Simulation summary

1. pristine Cu(111), reaction Ru(tmm)(CO)3 → Ru(tmm)(CO)2* + CO* (Ru(tmm)(CO)3 = tricarbonyl(trimethylenemethane)ruthenium) at a full inhibitor layer of 1-octanethiol (bound by OctSH → C8H17S* + ½ H2; 6.1 per nm²), supercell area 1.48 nm², p_gas = 10 Pa: transition-state theory on r2SCAN+rVV10 (remark: not checked against measurements; a surface atom is drawn up, over an unknown barrier; an inhibitor lifts off the surface, over an unknown barrier; from a constrained structure, not a true saddle; includes a rearrangement of the surface; the final products' energy is unknown; the inhibitors move aside, over an unknown barrier; with estimated vibrations) log10 of the net turnover frequency in s⁻¹ at 150 °C, neglecting competing reactions -65.0, log10 of the net turnover frequency in s⁻¹ at 250 °C, neglecting competing reactions -52.8, log10 of the net turnover frequency in s⁻¹ at 350 °C, neglecting competing reactions -44.5